Simulation summary

When C on Si's site with added H near the interface of nitrided SiO2 on 4H-SiC(11-20) (6.8 Å into the 4H-SiC from interface 1) is calculated with r²SCAN (remark: one site in one model; the passivant doesn't stay bonded at the defect; not checked against measurements), the binding energy of H (positive for bound) referenced to the H interstitial 6.8 Å deep in 4H-SiC, EF at the valence-band maximum of 4H-SiC is 1.54 eV and the binding energy (positive if bound) relative to interstitial H 6.8 Å into the 4H-SiC, Fermi level at mid-gap of 4H-SiC is 1.72 eV.